| Crystal | Symmetry | Functional | DOS within ~0.4 eV of EF [states/eV per atom] |
|---|---|---|---|
| TaSn | P-6m2, no. 187 | DFT (r2SCAN) | 1.141 |